Calculated properties

Formula; Space group; System; Functional; Mean E_surf [J/m²]; Mean direction-averaged surface stress (tensile positive) [N/m]
Sn3AlZr5 (10-11) surface; P63/mcm, no. 193; outermost layer Sn, subsurface Zr and, on the other side, outermost layer Zr, subsurface Al; r2SCAN; 1.76; 1.5